| compound | symmetry | case | theory | ionization potential [eV] |
|---|---|---|---|---|
| ordered Hf0.5Ti0.5O2 | - | (001) surface slab, thickness t ≈ 7 Å (ordered-cell indices), Se substitution at the outermost O sites | WC | 5.97 |
| GaAlAsSb | P3m1 | (11-20) surface, 8.4 Å film | LDA | 5.27 |
| scheelite WCaO4(001) | - | 8.6 Å slab | SCAN | 7.99 |
| Zr2HfSe6 | R-3 | 2D sheet, 2 ML | LDA | 5.80 |